| Compound | Space group | System | Method | Computed smallest valence-to-conduction band gap at the same k-point [eV] |
|---|---|---|---|---|
| LaMgNS | P4/mmm, no. 123 | - | r2SCAN | 0.647 |
| SnCa3F2 | Cmcm, no. 63 | +0.8% biaxial strain parallel to (001) | r2SCAN | 1.311 |